| formula | symmetry | theory | mean Bader basin volume (Y) [Å³] | mean Bader basin volume (Ga) [Å³] |
|---|---|---|---|---|
| Y₅Ga₃ | P6₃/mcm | r2SCAN | 19.8 | 37.7 |